Simulation summary

- trigonal Sc3Pd2Ni (P-3m1), (10-10) facet, 7.9 Å thick: r²SCAN density of states within about 0.2 eV of the Fermi level 0.835 states/eV per atom